{"formula": "Ta₅Te₂", "sg": "I4/mmm, No. 139", "case": "nanosheet, 2L", "xc": "HSE06+D3(BJ)", "electronic DOS in a window of about ±0.2 eV centered on the Fermi energy [states/eV per atom]": 0.432}
{"formula": "W₂NiCoP₄", "sg": "P3̄m1, No. 164", "xc": "r2SCAN", "electronic DOS in a window of about ±0.2 eV centered on the Fermi energy [states/eV per atom]": 0.308}
{"formula": "Zn₄AuCa₅(1 1 0) surface", "sg": "P4/mmm, No. 123", "case": "film thickness 5.1 Å", "xc": "SG4", "electronic DOS in a window of about ±0.2 eV centered on the Fermi energy [states/eV per atom]": 0.639}
{"formula": "PdTa2Te6", "sg": "C2/m", "case": "sheet, 2 layers", "xc": "HSE06", "electronic DOS in a window of about ±0.2 eV centered on the Fermi energy [states/eV per atom]": 0.154}
{"formula": "Sr2PdAg", "sg": "P4/mmm", "case": "(110) surface, 10.6 Å film", "xc": "r2SCAN", "remark": "doubtful", "electronic DOS in a window of about ±0.2 eV centered on the Fermi energy [states/eV per atom]": 0.522}
{"formula": "AlCu₂PtSc₄(112̄0) surface", "sg": "R3̄m, No. 166", "case": "film thickness 9.2 Å", "xc": "r2SCAN", "electronic DOS in a window of about ±0.2 eV centered on the Fermi energy [states/eV per atom]": 0.711}
{"formula": "PdRh₄Ta₅(1 0 1) surface", "sg": "P4/mmm, No. 123", "case": "film thickness 11.2 Å", "xc": "vdW-DF-C09", "electronic DOS in a window of about ±0.2 eV centered on the Fermi energy [states/eV per atom]": 0.847}
{"formula": "NbGeAs", "sg": "P4/nmm", "xc": "LDA", "electronic DOS in a window of about ±0.2 eV centered on the Fermi energy [states/eV per atom]": 0.317}
{"formula": "Cu₃Ir(112̄0) surface", "sg": "R3̄m, No. 166", "case": "film thickness 7.8 Å", "xc": "PBEsol", "remark": "doubtful", "electronic DOS in a window of about ±0.2 eV centered on the Fermi energy [states/eV per atom]": 0.615}
{"formula": "MoW₆", "sg": "I4/mmm, No. 139", "xc": "OFR2", "electronic DOS in a window of about ±0.2 eV centered on the Fermi energy [states/eV per atom]": 0.481}
{"formula": "Mg3IrAu2", "sg": "P4/mmm", "case": "(110) surface, 11.0 Å film", "xc": "optB86b-vdW", "electronic DOS in a window of about ±0.2 eV centered on the Fermi energy [states/eV per atom]": 0.416}
{"formula": "MnMoV₂(1 1 0) surface", "sg": "Fm3̄m, No. 225", "case": "film thickness 6.2 Å", "xc": "PBEsol", "electronic DOS in a window of about ±0.2 eV centered on the Fermi energy [states/eV per atom]": 1.158, "near-EF spin polarization [%]": -11.41, "largest local magnetic moment (spin contribution) [Bohr magnetons]": 1.615}